DFT results

SiGe in P-3m1, +3% biaxial strain in the (0001) plane by PBE → ΔE vs. the undeformed cell 21.38 meV per atom, mean in-plane stress σ_∥ (positive = tensile) 4.888 GPa
BaTiGe in P4/nmm, under biaxial strain of -0.8% in the (001) plane by SevenNet-l3i5 (machine-learned potential) → ΔE vs. the undeformed cell 0.617 meV per atom, mean in-plane stress σ_∥ (positive = tensile) -0.405 GPa
4H-BaRuO3 in P63/mmc, under biaxial strain of +1% in the (0001) plane by CHGNet 0.3.0 (machine-learned potential) → ΔE vs. the undeformed cell 1.166 meV per atom, mean in-plane stress σ_∥ (positive = tensile) 1.124 GPa
CdHg3STe3 in Pmm2, +0.75% uniaxial strain along [100] by PBE → ΔE vs. the undeformed cell 0.210 meV per atom, longitudinal stress in uniaxial tension (+) or compression (−) 0.281 GPa
Pd2Ni2GeSi in P-6, sheared by +5.4% between the [0001] and [1-100] axes by SevenNet-l3i5 (machine-learned potential) → ΔE vs. the undeformed cell 6.635 meV per atom, shearing stress (τ) 2.971 GPa
14H-SiC in P3m1, +1.5% biaxial strain in the (10-10) plane by PBE (remark: doubtful) → ΔE vs. the undeformed cell 7.576 meV per atom
HfTi4N5 in I4/m, uniaxial [100] strain of -2.4%, laterally clamped by GFN1-xTB (tight binding) → ΔE vs. the undeformed cell 6.251 meV per atom, longitudinal stress in uniaxial tension (+) or compression (−) -9.957 GPa
BiCl3, isolated sheet, uniaxial strain ε_yy = -1.6%, y in-plane and ⊥ shortest lattice vector by PET-MAD-S 1.6+D3(BJ) (machine-learned potential) → ΔE vs. the undeformed cell 0.388 meV per atom, uniaxial membrane stress (negative in compression) -0.141 N/m
HfWN2 in P-6, under biaxial strain of +1.5% in the (0001) plane by PET-MAD-S 1.6 (machine-learned potential) → ΔE vs. the undeformed cell 8.929 meV per atom, mean in-plane stress σ_∥ (positive = tensile) 8.271 GPa
GaAlN2 in P3m1, under biaxial strain of +2% in the (0001) plane by PBEsol → ΔE vs. the undeformed cell 11.21 meV per atom, mean in-plane stress σ_∥ (positive = tensile) 8.221 GPa
tetragonal BaTiO3 in P4mm, +1% biaxial strain in the (110) plane by BLYP (remark: doubtful: it relaxed to a cell whose proportions differ from the given one's by over 8%) → ΔE vs. the undeformed cell 1.472 meV per atom, mean in-plane stress σ_∥ (positive = tensile) 1.831 GPa
GeSi4 in R-3m, sheared by +1.8% between the [11-20] and [1-100] axes by Tersoff (force field) → ΔE vs. the undeformed cell 1.214 meV per atom, shearing stress (τ) 1.053 GPa